Computed values

Task: estimate the r2SCAN+rVV10 result for F-43m AlAs(110) on P-3m1 CaI2(0001).
Answer: work of separation per unit area 0.183 J/m^2, shortest interatomic distance across the interface 3.90 Å and interfacial dipole 0.216 eV

Task: estimate the r2SCAN+rVV10 result for MgTiO$_{3}$(10$\bar{1}$4) with a Tl(0001) overlayer (remark: this method failed a lab check: a work of adhesion's change between two substrates).
Answer: interface separation energy 0.470 J/m^2, work of adhesion (limited to the metal's work of cohesion) 0.471 J/m^2 and angle of contact 89.8 degrees

Q: What does r2SCAN+rVV10 give for P4/nmm PaAs2(001) on Cmcm YSi(001)?
A: The work of separation per unit area is 1.30 J/m^2, the shortest interatomic distance across the interface is 2.74 Å and the contact potential difference Φ(film) − Φ(substrate) is 1.42 eV.

Q: What does r2SCAN+rVV10 give for tetragonal WSi$_{2}$(001) on top of cubic NaF(100), lattice match 2 (remark: this method failed a lab check: work of separation)?
A: The work of separation per unit area is 0.411 J/m^2.

Task: estimate the r2SCAN+rVV10 result for tetragonal Sn(110) on top of tetragonal Hf$_{2}$Ge(101).
Answer: work of separation per unit area 2.51 J/m^2, shortest interatomic distance across the interface 2.79 Å and contact potential difference Φ(film) − Φ(substrate) 0.952 eV

Task: estimate the r2SCAN+rVV10 result for fcc Al(100) on top of orthorhombic SrRuO$_{3}$(010).
Answer: work of separation per unit area 3.99 J/m^2, shortest interatomic distance across the interface 1.78 Å and contact potential difference Φ(film) − Φ(substrate) -0.475 eV

Q: What does r2SCAN+rVV10 give for cubic MgPd(111) on top of wurtz-stannite Cu$_{2}$HgSiSe$_{4}$(010) (remark: this method failed a lab check: work of separation)?
A: The work of separation per unit area is 1.31 J/m^2.

Q: What does r2SCAN+rVV10 give for tetragonal CdSnAs$_{2}$(101) on top of cubic ScPdSb(110)?
A: The work of separation per unit area is 1.39 J/m^2, the shortest interatomic distance across the interface is 2.52 Å and the interfacial dipole is 0.535 eV.

Task: estimate the r2SCAN+rVV10 result for α-BiTaO$_{4}$(010) on top of hexagonal AlN(11$\bar{2}$0).
Answer: work of separation per unit area 1.56 J/m^2, shortest interatomic distance across the interface 1.90 Å and interfacial dipole -2.24 eV

Task: estimate the r2SCAN+rVV10 result for CaCu5-type YCo$_{5}$(0001) on top of trigonal BaMg$_{2}$Bi$_{2}$(0001) (remark: this method failed a lab check: work of separation).
Answer: work of separation per unit area 2.53 J/m^2

Task: estimate the r2SCAN+rVV10 result for zircon-type HfSiO$_{4}$(101) on top of cubic InSb(110).
Answer: work of separation per unit area 0.472 J/m^2, shortest interatomic distance across the interface 2.38 Å and interfacial dipole -0.521 eV

Task: estimate the r2SCAN+rVV10 result for Pm-3n Nb3Ge(100) on Cmce Ta3I7(001) (remark: this method failed a lab check: work of separation).
Answer: work of separation per unit area 0.819 J/m^2

Q: What does r2SCAN+rVV10 give for orthorhombic FeAl$_{6}$(100) on top of cubic TiN(100)?
A: The work of separation per unit area is 1.65 J/m^2, the shortest interatomic distance across the interface is 1.96 Å and the contact potential difference Φ(film) − Φ(substrate) is 1.12 eV.

Q: What does r2SCAN+rVV10 give for tetragonal V$_{5}$Si$_{3}$(100) on top of tetragonal CuAl$_{2}$(101)?
A: The work of separation per unit area is 3.69 J/m^2, the shortest interatomic distance across the interface is 2.32 Å and the contact potential difference Φ(film) − Φ(substrate) is -0.968 eV.

Task: estimate the r2SCAN+rVV10 result for SiC(110) (F$\bar{4}$3m) on top of hexagonal BN(0001).
Answer: work of separation per unit area 0.373 J/m^2, shortest interatomic distance across the interface 3.22 Å and interfacial dipole 0.495 eV

Q: What does r2SCAN+rVV10 give for bcc Ta(110) on top of orthorhombic BeSiN$_{2}$(010) (remark: this method failed a lab check: work of separation)?
A: The work of separation per unit area is 3.20 J/m^2.